When the (010) surface of K2W2O7 (space group P21/c) (6.9 Å film) is calculated with BEEF-vdW, the IP is 5.68 eV.